Simulation summary

NbVMn2 (space group P4/mmm), magnesium-on-manganese substitution (Mg_Mn), 25% Mg-doped by AM05 => density of states N(E) averaged over approximately E_F ± 0.4 eV 0.819 states/eV per atom
Heusler MnCo2Si (space group Fm-3m), Pd substituting for Si, 1 in 8 by DFT-PBEsol => density of states N(E) averaged over approximately E_F ± 0.4 eV 0.531 states/eV per atom, spin polarization around the Fermi energy 48.13 %, total spin magnetic moment of the cell 36.21 μ_B, maximum site-projected spin moment 2.898 μ_B
TaMoS3Te (space group Pm), N substituting for S (site 1 of 6), 1 in 12 by optB88-vdW => density of states N(E) averaged over approximately E_F ± 0.4 eV 0.424 states/eV per atom
SnMoS2Se2 (space group P1) by rVV10 => density of states N(E) averaged over approximately E_F ± 0.4 eV 0.467 states/eV per atom
Pt5S5Se3Te2 (space group P3m1) by optB88-vdW => density of states N(E) averaged over approximately E_F ± 0.4 eV 0.282 states/eV per atom
La2Ag4ZnAl3 (space group C222) by hybrid DFT (HSE06) => density of states N(E) averaged over approximately E_F ± 0.4 eV 0.557 states/eV per atom
Hf2Ge (space group I4/mcm), Au substituting for Hf, 1 in 16 by DFT (r2SCAN) => density of states N(E) averaged over approximately E_F ± 0.4 eV 0.505 states/eV per atom
CrB-type NbB (space group Cmcm), S substituting for B, 1 in 14 by r²SCAN+rVV10 => density of states N(E) averaged over approximately E_F ± 0.4 eV 0.302 states/eV per atom
CaNi4Sb2 (space group P42/mnm) by rMS-RPBEl => density of states N(E) averaged over approximately E_F ± 0.4 eV 0.858 states/eV per atom
NiCu (space group P63/mmc), neutral copper vacancy (V_Cu), cell size N_atoms = 36 by r²SCAN+rVV10 => density of states N(E) averaged over approximately E_F ± 0.4 eV 1.177 states/eV per atom
VRuIr6 (space group P4/mmm), neutral vanadium antisite on the ruthenium site, cell size N_atoms = 32 by r²SCAN+SOC => density of states N(E) averaged over approximately E_F ± 0.4 eV 0.858 states/eV per atom
IrCuAl2 (space group Cmme), neutral copper antisite on the aluminum site (Cu_Al) (14-fold site), cell size N_atoms = 32 by DFT (r2SCAN) => density of states N(E) averaged over approximately E_F ± 0.4 eV 0.180 states/eV per atom